amorphous phase of In-Ga-Zn-O with 1:3:2 cation stoichiometry, O atom (bonded to 1 In and 2 Ga; 3.02 Å from the defect) at interstitial H (charge -1; as H on metal; nearest metals Ga at 1.6 Å, Zn at 1.8 Å, Ga at 3.1 Å, In at 3.2 Å and Ga at 3.3 Å) by r²SCAN (remark: such values missed their lab check; a learned potential made the glass; usually not the lowest form at this charge) -> ¹⁷O quadrupolar coupling constant C_Q 4.62 MHz, EFG asymmetry parameter η 0.59
amorphous phase of In-Ga-Zn-O with 2:1:1 cation stoichiometry, O atom (bonded to 1 In, 1 Ga and 1 Zn; 2.79 Å from the defect) at interstitial H (charge -1; as H on metal; nearest metals Ga at 1.6 Å, In at 2.6 Å, Ga at 2.7 Å, Zn at 2.7 Å and Ga at 2.8 Å) by r²SCAN (remark: such values missed their lab check; a learned potential made the glass; usually not the lowest form at this charge) -> ¹⁷O quadrupolar coupling constant C_Q 5.63 MHz, EFG asymmetry parameter η 0.20
amorphous ternary oxide containing gallium and zinc in a mole ratio of 1 to 2, O atom (bonded to 1 Ga and 3 Zn; 3.99 Å from the defect) at an O vacancy holding one H (charge +1; as H on metal; the missing O was bonded to 1 Ga and 3 Zn; nearest metals Ga at 1.8 Å, Zn at 2.3 Å, Zn at 2.4 Å, Zn at 2.5 Å and Zn at 3.6 Å) by HSE06 on r²SCAN geometries (remark: such values missed their lab check; a learned potential made the glass; the sign means little, as η is near 1) -> ¹⁷O quadrupolar coupling constant C_Q -3.47 MHz
amorphous ternary oxide containing indium and gallium in a mole ratio of 1 to 5, O atom (bonded to 3 Ga; 2.75 Å from the defect) (the lower in coupling of 2 such) at an O vacancy with one H 3.2 Å away (charge -1; as H on metal; the missing O was bonded to 3 Ga; the metals nearest to the vacant site are Ga at 1.6 Å, In at 1.8 Å, Ga at 2.1 Å, Ga at 3.1 Å and Ga at 3.4 Å) by HSE06 on r²SCAN geometries (remark: such values missed their lab check; a learned potential made the glass; metals trap two of the electrons, and in HSE06 such forms are almost never as stable as charge +1) -> ¹⁷O quadrupolar coupling constant C_Q 4.96 MHz
amorphous phase of In-Ga-Zn-O with 1:1:2 cation stoichiometry, O atom (bonded to 2 Ga and 2 Zn at 1.96 to 2.07 Å), pristine structure from quench run 7 by r²SCAN (remark: such values missed their lab check; a learned potential made the glass) -> ¹⁷O quadrupolar coupling constant C_Q 3.40 MHz, EFG asymmetry parameter η 0.34
amorphous phase of In-Ga-Zn-O with 2:1:3 cation stoichiometry, O atom (bonded to 1 In and 3 Zn; 2.91 Å from the defect) at interstitial H (charge -1; as H on metal; nearest metals Zn at 1.7 Å, Zn at 1.7 Å, Zn at 2.6 Å, Zn at 2.7 Å and Zn at 3.0 Å) by HSE06 on r²SCAN geometries (remark: such values missed their lab check; a learned potential made the glass; usually not the lowest form at this charge; includes a lasting rearrangement of the glass) -> ¹⁷O quadrupolar coupling constant C_Q -3.74 MHz
amorphous In-Ga oxide (In:Ga = 1:2), O atom (bonded to 1 In and 2 Ga; 3.06 Å from the defect) at an O vacancy (charge +2; the missing O was bonded to 2 Ga; nearest metals Ga at 1.9 Å, Ga at 2.7 Å, Ga at 2.8 Å, In at 2.8 Å and Ga at 3.1 Å) by r²SCAN (remark: such values missed their lab check; a learned potential made the glass) -> ¹⁷O quadrupolar coupling constant C_Q 4.79 MHz, EFG asymmetry parameter η 0.39
amorphous ternary oxide containing indium and zinc in a mole ratio of 1 to 2, O atom (bonded to 3 In and 1 Zn; to 4 In without the defect; 3.26 Å from the defect) at interstitial H (charge -1; as H on metal; nearest metals Zn at 1.6 Å, Zn at 1.9 Å, In at 2.2 Å, Zn at 3.0 Å and In at 3.4 Å) by HSE06 on r²SCAN geometries (remark: such values missed their lab check; a learned potential made the glass; usually not the lowest form at this charge) -> ¹⁷O quadrupolar coupling constant C_Q 2.40 MHz
amorphous ternary oxide containing indium and zinc in a mole ratio of 5 to 1, O atom (bonded to 4 In at 2.08 to 2.32 Å), pristine structure from quench run 5 by r²SCAN (remark: such values missed their lab check; a learned potential made the glass) -> ¹⁷O quadrupolar coupling constant C_Q 2.62 MHz, EFG asymmetry parameter η 0.34
amorphous In-Ga-Zn oxide (In:Ga:Zn = 3:1:1), O atom (bonded to 1 In and 2 Ga; 2.80 Å from the defect) at an O vacancy with one H 3.4 Å away (charge -1; as H on metal; the missing O was bonded to 2 In, 1 Ga and 1 Zn; the metals nearest to the vacant site are In at 1.9 Å, In at 1.9 Å, In at 2.5 Å, Zn at 2.5 Å and Ga at 3.3 Å) by LAK on r²SCAN geometries (remark: such values missed their lab check; a learned potential made the glass; metals trap two of the electrons, and in HSE06 such forms are almost never as stable as charge +1) -> ¹⁷O quadrupolar coupling constant C_Q 4.35 MHz
a-In2O3, O atom (bonded to 3 In at 2.05 to 2.11 Å), pristine structure from quench run 5 by HSE06 on r²SCAN geometries (remark: such values missed their lab check; a learned potential made the glass) -> ¹⁷O quadrupolar coupling constant C_Q 5.66 MHz
amorphous phase of In-Ga-Zn-O with 3:2:1 cation stoichiometry, O atom (bonded to 1 In and 2 Ga; 3.09 Å from the defect) at an O vacancy holding one H (charge -1; as H on metal; the missing O was bonded to 1 In, 1 Ga and 1 Zn; nearest metals In at 1.7 Å, Ga at 1.8 Å, Ga at 2.7 Å, Ga at 3.1 Å and In at 3.7 Å) by r²SCAN (remark: such values missed their lab check; a learned potential made the glass; metals trap two of the electrons, and in HSE06 such forms are almost never as stable as charge +1; includes a lasting rearrangement of the glass) -> ¹⁷O quadrupolar coupling constant C_Q 5.15 MHz, EFG asymmetry parameter η 0.50
amorphous ternary oxide containing gallium and zinc in a mole ratio of 5 to 1, O atom (neighbours Ga at 1.80 Å (which has 3 O), Ga at 1.93 Å (4 O), Ga at 1.99 Å (5 O); 2.01 Å from the defect) at an O vacancy holding one H (charge +1; as H on metal; the missing O was bonded to 3 Ga and 1 Zn; nearest metals Ga at 1.7 Å, Ga at 2.1 Å, Ga at 2.3 Å, Zn at 2.8 Å and Ga at 3.5 Å) by LAK on r²SCAN geometries (remark: such values missed their lab check; a learned potential made the glass) -> ¹⁷O quadrupolar coupling constant C_Q 5.10 MHz, EFG asymmetry parameter η 0.43
a-Ga2O3, O atom (of a hydroxyl; neighbours Ga at 2.05 Å (which has 6 O), Ga at 2.12 Å (5 O), Ga at 2.19 Å (5 O); H at 0.979 Å; 0.98 Å from the defect) at interstitial H (charge +1; as a hydroxyl; nearest metals Ga at 2.5 Å, Ga at 2.5 Å, Ga at 2.6 Å, Ga at 2.8 Å and Ga at 2.8 Å) by HSE06 on r²SCAN geometries (remark: such values missed their lab check; a learned potential made the glass) -> ¹⁷O quadrupolar coupling constant C_Q -5.13 MHz, EFG asymmetry parameter η 0.21
amorphous ternary oxide containing gallium and zinc in a mole ratio of 1 to 5, O atom (bonded to 1 Ga and 2 Zn; 3.09 Å from the defect) at an O vacancy holding two H (charge +2; as one H on metal and a hydroxyl; the missing O was bonded to 4 Zn; nearest metals Zn at 1.9 Å, Zn at 2.0 Å, Zn at 2.4 Å, Zn at 2.7 Å and Zn at 3.5 Å) by LAK on r²SCAN geometries (remark: such values missed their lab check; a learned potential made the glass) -> ¹⁷O quadrupolar coupling constant C_Q 4.91 MHz
amorphous phase of In-Ga-Zn-O with 5:1:6 cation stoichiometry, O atom (bonded to 2 In and 2 Zn; 3.17 Å from the defect) at an O vacancy holding one H (charge -1; as H on metal; the missing O was bonded to 2 In and 2 Zn; nearest metals Zn at 2.0 Å, In at 2.0 Å, Zn at 2.2 Å, In at 2.4 Å and Zn at 3.1 Å) by r²SCAN (remark: such values missed their lab check; a learned potential made the glass; it may ionize in a larger cell; metals trap two of the electrons, and in HSE06 such forms are almost never as stable as charge +1) -> ¹⁷O quadrupolar coupling constant C_Q -2.21 MHz, EFG asymmetry parameter η 0.32
amorphous ternary oxide containing indium and zinc in a mole ratio of 2 to 1, O atom (bonded to 3 In and 1 Zn; 3.43 Å from the defect) at an O vacancy holding one H (charge +1; as H on metal; the missing O was bonded to 2 In and 2 Zn; nearest metals Zn at 1.8 Å, Zn at 2.0 Å, In at 2.1 Å, In at 3.0 Å and In at 3.7 Å) by LAK on r²SCAN geometries (remark: such values missed their lab check; a learned potential made the glass; includes a lasting rearrangement of the glass) -> ¹⁷O quadrupolar coupling constant C_Q 1.07 MHz
amorphous ternary oxide containing indium and zinc in a mole ratio of 1 to 3, O atom (bonded to 1 In and 3 Zn at 2.00 to 2.08 Å), pristine structure from quench run 7 by r²SCAN (remark: such values missed their lab check; a learned potential made the glass; the sign means little, as η is near 1) -> ¹⁷O quadrupolar coupling constant C_Q -1.75 MHz, EFG asymmetry parameter η 0.96
amorphous ternary oxide containing indium and gallium in a mole ratio of 1 to 1, O atom (bonded to 2 In and 1 Ga; 3.85 Å from the defect) at an O vacancy (charge +2; the missing O was bonded to 2 In and 2 Ga; nearest metals Ga at 2.0 Å, Ga at 2.1 Å, In at 2.4 Å, In at 2.5 Å and Ga at 3.2 Å) by LAK on r²SCAN geometries (remark: such values missed their lab check; a learned potential made the glass) -> ¹⁷O quadrupolar coupling constant C_Q 4.45 MHz
amorphous phase of In-Ga-Zn-O with 4:1:1 cation stoichiometry, O atom (bonded to 1 In and 2 Ga at 1.80 to 2.08 Å), pristine structure from quench run 6 by HSE06 on r²SCAN geometries (remark: such values missed their lab check; a learned potential made the glass) -> ¹⁷O quadrupolar coupling constant C_Q 5.65 MHz
amorphous phase of In-Ga-Zn-O with 1:3:6 cation stoichiometry, O atom (bonded to 2 Ga and 2 Zn at 1.85 to 2.25 Å), pristine structure from quench run 8 by r²SCAN (remark: such values missed their lab check; a learned potential made the glass) -> ¹⁷O quadrupolar coupling constant C_Q -2.41 MHz, EFG asymmetry parameter η 0.62
amorphous ternary oxide containing gallium and zinc in a mole ratio of 1 to 1, O atom (bonded to 1 Ga and 3 Zn; 3.87 Å from the defect) at an O vacancy (charge 0; the missing O was bonded to 2 Ga and 1 Zn; nearest metals Ga at 1.4 Å, Zn at 1.9 Å, Ga at 2.0 Å, Ga at 3.3 Å and Ga at 3.4 Å) by HSE06 on r²SCAN geometries (remark: such values missed their lab check; a learned potential made the glass; the sign means little, as η is near 1) -> ¹⁷O quadrupolar coupling constant C_Q -2.90 MHz
amorphous phase of In-Ga-Zn-O with 10:1:1 cation stoichiometry, O atom (bonded to 4 In; 3.54 Å from the defect) at interstitial H (charge +1; as a hydroxyl; nearest metals Zn at 2.5 Å, In at 2.7 Å, In at 2.8 Å, In at 2.8 Å and In at 3.4 Å) by LAK on r²SCAN geometries (remark: such values missed their lab check; a learned potential made the glass) -> ¹⁷O quadrupolar coupling constant C_Q 1.44 MHz
amorphous phase of In-Ga-Zn-O with 5:1:3 cation stoichiometry, O atom (bonded to 2 In, 1 Ga and 1 Zn at 2.01 to 2.15 Å), pristine structure from quench run 6 by HSE06 on r²SCAN geometries (remark: such values missed their lab check; a learned potential made the glass) -> ¹⁷O quadrupolar coupling constant C_Q 2.23 MHz
amorphous In-Ga-Zn oxide (In:Ga:Zn = 2:3:1), O atom (bonded to 1 In, 1 Ga and 1 Zn at 1.81 to 2.07 Å), defect-free, quenched sample 8 by r²SCAN (remark: such values missed their lab check; a learned potential made the glass) -> ¹⁷O quadrupolar coupling constant C_Q 4.32 MHz, EFG asymmetry parameter η 0.09
amorphous ternary oxide containing indium and zinc in a mole ratio of 1 to 5, O atom (bonded to 1 In and 3 Zn; 2.20 Å from the defect) at interstitial H (charge +1; as a hydroxyl; nearest metals In at 2.5 Å, Zn at 2.5 Å, Zn at 2.6 Å, Zn at 2.8 Å and Zn at 2.8 Å) by r²SCAN (remark: such values missed their lab check; a learned potential made the glass; includes a lasting rearrangement of the glass) -> ¹⁷O quadrupolar coupling constant C_Q -3.31 MHz, EFG asymmetry parameter η 0.36
amorphous In-Ga oxide (In:Ga = 2:1), O atom (bonded to 4 In; 2.38 Å from the defect) at an O vacancy (charge +2; the missing O was bonded to 4 In; nearest metals In at 2.2 Å, In at 2.3 Å, In at 2.3 Å, In at 2.5 Å and In at 3.6 Å) by HSE06 on r²SCAN geometries (remark: such values missed their lab check; a learned potential made the glass) -> ¹⁷O quadrupolar coupling constant C_Q -1.95 MHz
amorphous phase of In-Ga-Zn-O with 1:4:1 cation stoichiometry, O atom (bonded to 2 In, 1 Ga and 1 Zn at 2.00 to 2.13 Å), pristine structure from quench run 8 by r²SCAN (remark: such values missed their lab check; a learned potential made the glass) -> ¹⁷O quadrupolar coupling constant C_Q 1.62 MHz, EFG asymmetry parameter η 0.30
amorphous ternary oxide containing gallium and zinc in a mole ratio of 2 to 1, O atom (bonded to 3 Ga; 2.62 Å from the defect) at an O vacancy (charge +2; the missing O was bonded to 3 Ga; nearest metals Ga at 2.3 Å, Ga at 2.4 Å, Ga at 2.7 Å, Zn at 2.9 Å and Ga at 3.1 Å) by r²SCAN (remark: such values missed their lab check; a learned potential made the glass; includes a lasting rearrangement of the glass) -> ¹⁷O quadrupolar coupling constant C_Q 6.45 MHz, EFG asymmetry parameter η 0.14
a-InGaZnO4, O atom (bonded to 2 In and 2 Ga; 2.80 Å from the defect) at an O vacancy with one H 4.1 Å away (charge -1; as H on metal; the missing O was bonded to 2 Ga and 1 Zn; the metals nearest to the vacant site are In at 2.0 Å, In at 2.1 Å, In at 2.4 Å, Ga at 2.8 Å and Ga at 3.5 Å) by r²SCAN (remark: such values missed their lab check; a learned potential made the glass; it may ionize in a larger cell; metals trap two of the electrons, and in HSE06 such forms are almost never as stable as charge +1) -> ¹⁷O quadrupolar coupling constant C_Q -2.08 MHz, EFG asymmetry parameter η 0.53